DFT results

Compound; Space group; System; Method; Remark; Result
Ti5Ru4Zn; P4/mmm; (110) surface, 8.6 Å film; HSE06; -; electronic DOS in a window of about ±0.2 eV centered on the Fermi energy 0.499 states/eV per atom
Hf4ZrSe8Te2; -; neutral Zr-on-Hf antisite (site 2 of 4) in a sheet, 30-atom cell; sX-LDA; doubtful: the cell may not be fully relaxed; computed electronic gap between occupied and empty levels 0.140 eV
InMgZn; P6̄m2; -; PBEsol; -; Debye characteristic temperature from elastic data 136.1 K
BiSc₂Te; R3m; Cᵢ⁰ defect, 28-atom cell; r²SCAN+SOC; -; electronic DOS in a window of about ±0.4 eV centered on the Fermi energy 0.488 states/eV per atom
GaGeSb; R3̄m; (101̄1) slab, 14.5 Å film; r2SCAN; -; electronic DOS in a window of about ±0.2 eV centered on the Fermi energy 0.275 states/eV per atom
zinc-blende indium(III) antimonide; F4̄3m; S_Sb defect, 1 in 16; r2SCAN; -; "length of lattice vector a 6.542 Å; average distance from the dopant site to its 4 nearest neighbors 2.717 Å; relative variation of the volume per atom -0.592 %"
GeSn₃Te₄; Amm2; -; HISS; doubtful: it includes the strain energy of another functional's geometry; energy of mixing ΔE_mix (reference states: GeTe and SnTe, both in space group I4/mmm) 10.47 meV atom⁻¹
CaAu; Cmcm; neutral Ca vacancy, 24-atom cell, Au-rich; OFR2; doubtful: it includes the strain energy of another functional's geometry; defect formation enthalpy ΔHf 0.79 eV
HfO₈SiSn₂; Immm; -; r2SCAN; -; volume 11.1 Å³/atom
AlBa₂LiS₄; P2₁/m; P_S defect (site 1 of 3), 1 in 16; HSE06; doubtful; computed largest energy gap near the Fermi level 1.468 eV
InSe; -; (001) film, about 9 Å thick, with Ga for the outermost In; HSE06; -; electronic DOS in a window of about ±0.2 eV centered on the Fermi energy 0.329 states/eV per atom
C₈La; P6/mmm; -; r2SCAN; -; volume 11.3 Å³/atom